Simulation summary

crystal, space group, system, theory, remark, isotropic hyperfine coupling constant of ⁶⁷Zn [MHz], axial hyperfine parameter b(⁶⁷Zn) (where A∥ = a + 2b) [MHz]
wurtzite ZnO, -, "nearest-neighbor V_Zn–N_O pair, charge +1, spin 1, about C1 symmetry, nucleus: Zn with 3 O at 1.92 to 1.95 Å and 1 N at 2.14 Å, 2.14 Å from the atom with the most spin", DFT-HSE06, the isotropic part lacks core polarization, 17.6, 3.08
monoclinic InGaZnO4, P2/m, "nearest-neighbor O_i–Mg_Zn pair, Ga and Zn ordered in rows, charge +1, spin 1/2, about Cs symmetry, nucleus: Zn with 4 O at 1.98 to 2.00 Å, 3.08 Å from the atom with the most spin, mean of 2 alike", PBEsol on HSE06 geometries, the isotropic part lacks core polarization, -1.10, 0.12